compound, space group, case, method, remark, result
wurtzite GaN with Ca on 16.7% of the cation sites and Hf on 16.7% of the cation sites, -, "(0001) film at +2% biaxial strain, one quasi-random Ga32Ca8Hf8N48 cell", r2SCAN+rVV10, -, mean BEC of Ga perpendicular to c 2.76 e; mean Z*33 of Ga (3 ∥ c) 2.81 e; mean BEC of Ca perpendicular to c 2.16 e; mean Z*33 of Ca (3 ∥ c) 2.32 e; mean BEC of Hf perpendicular to c 3.47 e; mean Z*33 of Hf (3 ∥ c) 4.01 e
O_i near the o-HfO2(100)/a-SiO2 interface, -, "1.3 Å into the amorphous SiO2 from interface 1, bonded to 1 O + 1 Si at charge 0, bonded to 1 Hf + 1 Si at charge -2", HSE, one site in one model, "integrated spin density in charge state 0 0.00 μB; distance from the O atom to its nearest bonded neighbour, O, charge state 0 1.42 angstrom; q_IAO(O), charge state 0 -0.45 e"
the reaction Ir(CH2CHCHCH2)* + O* → Ir(CH2CHCCH2)* + OH* on Ir(211), -, -, rev-vdW-DF2, this method missed its lab check, activation energy relative to the separately adsorbed reactants 1.87 eV
Mo3Al, "Pm-3n, cubic", "molybdenum atoms randomly occupying aluminum lattice sites, 25% of Al sites, equivalent to 6.2 per 100 total lattice sites", GGA-PBEsol, -, typical Al–Al nearest-neighbor distance 4.24 angstrom; typical distance d(Al–Mo) to the closest Mo atom 2.74 angstrom; typical Mo–Mo nearest-neighbor distance 2.46 angstrom
the reaction RuO(dmbd)* → RuO* + dmbd* on Ru(0001), -, "dmbd: 2,3-dimethylbutadiene", rev-vdW-DF2, "this method missed its lab check; the barrier may be too low, as DFT didn't follow the whole path; DFT didn't follow the whole path; an earlier saddle may be higher", "intrinsic activation energy of the surface step, from the adsorbed reactant 0.77 eV"
the reaction RhF6(g) + Al(CH3)3(g) + 3 H2(g) → RhAl(s) + 3 CH3(g) + 6 HF(g), -, -, RPBE//rev-vdW-DF2, "this method missed its lab check, putting depositions too far uphill", reaction energy (electronic) -4.47 eV; reaction free energy at 200 °C with each gas at 1 bar -7.12 eV; reaction free energy at 300 °C with each gas at 1 bar -7.70 eV; reaction free energy at 400 °C with each gas at 1 bar -8.27 eV
nitrogen incorporated in place of oxygen in an amorphous In-Ga-O network (In-to-Ga ratio of 2 to 1), -, "O site originally coordinated by two Ga (1.86, 1.94 Å) and one In (2.26 Å), Fermi level at the CBM, referenced to ½N2 and ½O2", r²SCAN, "a learned potential made the glass; not checked against measurements, and a related check on crystals missed; one site in one model", E_f (q = +1) 4.79 eV; E_f (q = -1) 4.07 eV
low-density a-InGaZnO4 (ρ = 4.75 g/cm³), -, "O atom (bonded to 1 In and 2 Ga; 3.48 Å from the defect) at interstitial H (charge -1; as a hydroxyl; nearest metals Ga at 2.4 Å, In at 2.5 Å, In at 2.6 Å, In at 2.8 Å and Ga at 3.0 Å)", r²SCAN, "such values missed their lab check; a learned potential made the glass; it may ionize in a larger cell; metals trap two of the electrons, and in HSE06 such forms are almost never as stable as charge +1", ¹⁷O NMR quadrupolar coupling parameter C_Q 4.40 MHz; EFG tensor asymmetry 0.52